Simulation summary

formula & system & theory & remark & result \\
\hline
gaseous Ti(nPr)(NMe2)3 & - & PBE0-D3(BJ) & - & distance from the central Ti to the ligand C atom 2.118 Å; distance from the central Ti to the ligand N atom 1.889 Å; q_IAO of the central Ti 1.31 e; QTAIM charge on the central Ti 2.05 e \\
gaseous TiPhCl3 & - & PBE0-D3(BJ) & - & distance from the central Ti to the ligand C atom 2.015 Å; distance from the central Ti to the ligand Cl atom 2.179 Å; q_IAO of the central Ti 1.23 e; QTAIM charge on the central Ti 2.02 e \\
gaseous TiMeF2⁻ & triplet, anion of: difluoro(methyl)titanium & ωB97X-D3(BJ) & a ground state's spin is unsure & interatomic distance d(Ti-C) 2.212 Å; center-to-ligand Ti-F separation 1.882 Å; smallest C–Ti–F valence angle 111 deg; largest angle subtended at Ti by C and F 115 deg; θ_F-Ti-F 134 deg \\
metathesis reaction TiI4 + Zn(C2H5)2 → Ti(C2H5)I3 + Zn(C2H5)I in the gas phase & - & ωB97X-D3(BJ) & - & length of the newly formed Ti–C bond in the first product 2.01 Å; first-product Mayer bond order for the newly created Ti–C bond 1.17; q_Hirshfeld(Ti) in product 1 0.27 e; interatomic distance R(Zn-I) of the newly created bond in the second product 2.42 Å; Mayer bond order between the newly bonded Zn and I atoms in the second product 1.10; Hirshfeld atomic charge of Zn in the second reaction product 0.45 e \\
gaseous Ti(iBu)Cl3 & - & PBE0-D3(BJ) & - & distance from the central Ti to the ligand C atom 2.009 Å; d_min(Ti-Cl), central atom to ligand 2.179 Å; d_max(Ti-Cl), center to ligand 2.196 Å; q_IAO of the central Ti 1.23 e; QTAIM charge on the central Ti 1.99 e \\
gaseous Ti(iBu)(OMe)3 & - & PBE0-D3(BJ) & - & distance from the central Ti to the ligand C atom 2.091 Å; distance from the central Ti to the ligand O atom 1.782 Å; q_IAO of the central Ti 1.43 e; QTAIM charge on the central Ti 2.20 e \\
metathesis reaction TiBr4 + Al(C2H5)3 → Ti(C2H5)Br3 + Al(C2H5)2Br in the gas phase & - & ωB97X-D3(BJ) & - & length of the newly formed Ti–C bond in the first product 2.01 Å; first-product Mayer bond order for the newly created Ti–C bond 1.17; q_Hirshfeld(Ti) in product 1 0.36 e; interatomic distance R(Al-Br) of the newly created bond in the second product 2.27 Å; Mayer bond order between the newly bonded Al and Br atoms in the second product 1.12; Hirshfeld atomic charge of Al in the second reaction product 0.54 e \\